First-principles data

| Crystal | Symmetry | Method | Result |
|---|---|---|---|
| ordered Sr$_{0.5}$Ca$_{0.5}$Ag | #38 | DFT (r2SCAN) | states at the Fermi level per eV per atom of its element (Sr 4d) 0.79; states at the Fermi level per eV per atom of its element (Ca 3d) 0.55; states at the Fermi level per eV per atom of its element (Ag 4d) 0.029 |
| La$_{2}$Zn | #63 | DFT (r2SCAN) | states at the Fermi level per eV per atom of its element (La 5d) 1.17; states at the Fermi level per eV per atom of its element (La 4f) 0.11; states at the Fermi level per eV per atom of its element (Zn 3d) 0.017 |